With HSE12, we obtain for a freestanding sheet of Sn2MnO2Cl2 an EA of 2.99 eV.

Calculations on cubic Fe3MgC [Pm-3m, no. 221] with DFT-PBEsol yield a B_0 of 214 GPa.

With SevenNet-0+D3(BJ) (machine-learned potential), we obtain for a neutral native Au interstitial (Au_i) in rhombohedral Bi2Au3KRb2 [R-3m, no. 166] (vs. pure elements, 32 atoms/cell) an E_form of 0.42 eV.

With MACE-MPA-0 (machine-learned potential), we obtain for monoclinic Ni2Pt4Co3 [C2/m, no. 12] a volume per atom of 13.3 Å^3/atom.